{"compound": "ScAlO3 perovskite", "space_group": "Pnma, no. 62", "method": "r²SCAN", "bulk modulus B [GPa]": 229, "expt.": "bulk modulus = 218 GPa (orthorhombic perovskite, 298 K)"}